At the r²SCAN+D3(BJ) level, CaZnTa2N2O4 [I-42m, #121] (remark: doubtful: the cell and its end members may not have kept one structure) shows a mixing enthalpy with respect to I4/mcm CaTaNO2 and I4/mcm ZnTaNO2 of -3.553 meV atom⁻¹.